LDA on r2SCAN+rVV10 geometries gives Cr_Ga substitutional defect at the 180° DW on (10-10) in wz-GaN (zigzag inversion domain boundary (IDB*), charge state q = 0, one defect per 99 Å² of wall, planar wall motion) (remark: not checked against measurements) a clean-wall barrier for an equal wall area of 3.459 eV.

HISS gives a Si dangling-bond defect with one Si-Ge and two Si-Si back bonds near the interface between nitrided SiO2 and (110)-oriented Si0.75Ge0.25 epitaxially strained to Si (z = 0.7 Å into Si0.75Ge0.25, with z = 0 at interface 1) (remark: one site in one model; one charge is only metastable; the same calculation in HSE06 failed its lab check on Si and SiC) an ε(+1/0) − E_VBM, Si0.75Ge0.25 of -0.05 eV.

ωB97M-V/SMD//B3LYP-D4 with no outer waters gives the doubly charged C2H2O3 anion in the aqueous phase (singlet; ligand, in any protonation state: glycolate) an orbital energy of the HOMO of -7.994 eV, an orbital energy of the possibly diffuse LUMO of 1.280 eV, a continuum solvation energy of -1003.6 kJ mol⁻¹ and a μ about the COM of 3.89 D.

PBE0-D3(BJ)/SMD//B3LYP-D4 with no outer waters gives the aqueous half-reaction [Ce(OH)4(H2O)2] + H⁺ + e⁻ ⇌ [Ce(OH)3(H2O)3] (remark: the same calculation in ωB97M-V/SMD missed its lab check; the method's mean absolute error on like measurements is 0.38 V) a standard redox potential (vs. SHE) of 0.88 V.

TASK on r2SCAN geometries gives Si3Ge:B (P-4m2, [B] = 7.5×10²⁰ cm⁻³, 6.25% of Ge sites) (ordered alloy, neutral dopants in a periodic supercell, undoped r2SCAN lattice parameters, without SOC) (remark: not checked against measurements) an energy of the conduction valley at 0.33 of the way from Γ to Z relative to the band edge (undoped host) of 0.254 eV and a change on doping in the energy of the conduction valley at 0.33 of the way from Γ to Z relative to the band edge of -0.029 eV.

RPBE//rev-vdW-DF2 gives the reaction Ni(dmap)* → Ni(CH3N(CH3)CH2C(CH3)O)* + H* on Ni-terminated δ-Ni2Si(100) (axes b < a < c) (dmap: 1-dimethylamino-2-propoxide) an activation energy (Ea) relative to the adsorbed reactant state of 0.84 eV.

ωB97M-V/SMD//B3LYP-D4 with 12 explicit outer waters predicts that [Co(C2H6O7P2)(H2O)4]+ in aqueous media (octahedral, singlet, ligand bound by 2 phosphoryl O, protonated at alcohol O and phosphoryl O ×2; ligand, in any protonation state: 1-hydroxyethane-1,1-diphosphonate) has a net IAO charge on the outer-sphere waters of 0.52 e.

r²SCAN gives delta′-Al3Li (space group Pm-3m, No. 221) (remark: not checked against measurements) a percentage Li s character of the projected density of states at the Fermi level of 2 %, a PDOS_Li-p(EF)/ΣPDOS(EF) of 2 %, a percentage Al s character of the projected density of states at the Fermi level of 23 %, a PDOS_Al-p(EF)/ΣPDOS(EF) of 70 % and an Al d-state weight in the summed PDOS at EF of 3 %.

PBEsol on rescaled r2SCAN geometries (VASP) gives Pt on Au's site at the intrinsic stacking fault on (111) in cubic Au (gold) (space group Fm-3m, No. 225) (remark: not checked against measurements) a segregation energy at the site closest to the fault plane (negative = bound) of 0.062 eV and a minimum segregation energy among sites near the fault, negative if attractive of 0.007 eV.

transition-state theory on optB88-vdW//r2SCAN+rVV10 gives the reaction Mo(MeCp)(CO)2(NO) → Mo(MeCp)(CO)(NO)* + CO (Mo(MeCp)(CO)2(NO) = dicarbonyl(methylcyclopentadienyl)(nitrosyl)molybdenum) at a full inhibitor layer of bis(dimethylamino)dimethylsilane (bound by SiMe2(NMe2)2 + H* → SiC4H12N* + C2H7N; 1.8 per nm²), less one molecule per cell, on a-Al2O3 with an OH site density of 7.2 sites/nm² (1.11 nm² supercell, gas pressure 10 Pa) (remark: not checked against measurements; an unconfirmed saddle; one patch of a glass that a learned potential made; the slab has a lower form; with estimated vibrations) a common logarithm of the net per-site reaction rate in s⁻¹ at 150 °C, competition from other reactions ignored of -4.2, a common logarithm of the net per-site reaction rate in s⁻¹ at 250 °C, competition from other reactions ignored of -3.8 and a common logarithm of the net per-site reaction rate in s⁻¹ at 350 °C, competition from other reactions ignored of -3.5.

r2SCAN+rVV10 gives antiferroelectric orthorhombic (Pbca) Hf0.5Zr0.5O2 doped with nitrogen at 3.12% of the anion sites and compensated by vacancies at 1.56% of the oxygen sites (cell and ions relaxed to zero stress, single Hf16Zr16O61N2 SQS cell) an average effective coordination number of Hf of 6.7, an average bond length of Hf of 2.133 angstrom, an average effective coordination number of Zr of 6.8, an average bond length of Zr of 2.149 angstrom, an average effective coordination number of O of 3.4 and an average bond length of O of 2.140 angstrom.

transition-state theory on r2SCAN+rVV10 predicts that the reaction AlCl3 → AlCl2* + Cl* (dissociative adsorption) on clean Rh(111) (slab model with a 0.99 nm² lateral cell) (remark: this method missed its lab check on barriers; r2SCAN+rVV10's magnetism here may be an artefact) has a lg(k/s⁻¹), adsorbed state → TS, at 100 °C of 11.3, a lg(k/s⁻¹), adsorbed state → TS, at 200 °C of 11.6, a lg(k/s⁻¹), adsorbed state → TS, at 300 °C of 11.7 and a lg(k/s⁻¹), adsorbed state → TS, at 400 °C of 11.8.